First-principles data

bare RuAl(110) surface, surface Ru atom (bonded to 6 Al and 4 Ru, and to Sn of the adsorbate; level with the adsorbate-free surface's top heavy atom) beside intact adsorbed SnCl4, surface coverage 1.00 nm⁻² | r²SCAN on r²SCAN+rVV10 geometries (remark: partly dissociated, with a bond stretched by over 18%; at best metastable, as a reacted form is lower) | initial-state Bader charge of Ru (no core hole): -2.03 e | QTAIM charge of Ru in the presence of the core hole, including the hole's charge: -1.88 e
uncovered (0001) face of ruthenium, surface Ru atom (bonded to 9 Ru, and to O of the adsorbate; 0.1 Å above the adsorbate-free surface's top heavy atom) beside the adsorbed product of the step MoOCl4 → MoOCl3* + Cl*, surface coverage 0.99 nm⁻² | r²SCAN on r²SCAN+rVV10 geometries (remark: the product may have lower forms) | initial-state Bader charge of Ru (no core hole): 0.17 e | QTAIM charge of Ru in the presence of the core hole, including the hole's charge: -0.13 e